First-principles data

H2O(ads) on C2H5-precovered Ru(10-15) with a C2H5 areal density of 5.9 × 10^14 cm⁻², cell cross-section 1.35 nm^2 by rev-vdW-DF2 (remark: this method missed its lab check on clean surfaces; the layer has a lower arrangement that the search missed; the search may have missed a lower arrangement of the layer) → adsorption energy (negative values indicate binding) -0.34 eV
Si3H8* on Si-terminated PtSi(011) (b < a < c) at a preadsorbed Cl coverage of 6.3 nm⁻², cell cross-section 1.58 nm^2 by rev-vdW-DF2 (remark: this method missed its lab check on clean surfaces) → adsorption energy (negative values indicate binding) -0.36 eV, change in adsorbate binding energy from the clean surface (positive = weakened, negative = strengthened) 0.12 eV
cyclo[CH2CH2CH2CH2CH2] adsorbate on the Sc/Si-terminated (010) surface of ScSi (axis setting c < a < b) by optB88-vdW//rev-vdW-DF2 (remark: the same calculation in rev-vdW-DF2 missed its lab check) → adsorption energy (negative values indicate binding) -0.63 eV, ΔE_form (ref. CH4(g) and H2(g)) 2.85 eV
(CH3)2NNH2(ads) on PF3-precovered Rh(111) with a PF3 areal density of 3.0 × 10^14 cm⁻², cell cross-section 1.01 nm^2 by optB88-vdW//rev-vdW-DF2 (remark: the same calculation in rev-vdW-DF2 missed its lab check on clean surfaces) → adsorption energy (negative values indicate binding) -2.12 eV, change in adsorbate binding energy from the clean surface (positive = weakened, negative = strengthened) -0.40 eV